When monoclinic manganese iron gallium nitride (MnFe2GaN) [#12] is calculated with r2SCAN, the bare plasma frequency ωpl is 2.50 eV, the √⟨v_F²⟩ is 2.34 ×10⁵ m/s, the product of resistivity and mean free path is 19.5 ×10⁻¹⁶ Ω m², the ħω_p,min is 2.09 eV, the Drude plasma energy (maximum over directions) is 2.69 eV and the resistivity × MFP along the best axis is 16.9 ×10⁻¹⁶ Ω m².